monoclinic SnPb<sub>3</sub>Se<sub>2</sub>Te<sub>2</sub> (100) (C2/m, No. 12), 14.4 Å film
functional: GGA-PBE
ionization potential: 3.92 eV

BiSbSe2Te (R3m), sheet, 1 layer
functional: LDA
ionization potential: 5.81 eV

orthorhombic silver(III) oxide (010) (Fdd2, No. 43), 12.8 Å film
functional: GGA-PBEsol
ionization potential: 6.62 eV

SnSiS2Se2, sheet
functional: HSE06@PBE
remark: doubtful
ionization potential: 6.51 eV

monoclinic MgP<sub>2</sub>SnS<sub>6</sub> (C2, No. 5), nanosheet, 1 layer
functional: LDA
ionization potential: 5.84 eV

orthorhombic ZrGeTe<sub>4</sub> (110) (Cmc2<sub>1</sub>, No. 36), 7.7 Å film
functional: LDA
ionization potential: 4.96 eV

orthorhombic ordered Sn<sub>0.5</sub>Ge<sub>0.5</sub>O<sub>2</sub> (010) (Cmmm, No. 65), 16.4 Å film
functional: GGA-PBEsol
ionization potential: 7.33 eV

orthorhombic ordered GaP<sub>0.4</sub>As<sub>0.4</sub>Sb<sub>0.2</sub> (100) (Imm2, No. 44), 8.0 Å film
functional: GGA-PBE
ionization potential: 4.65 eV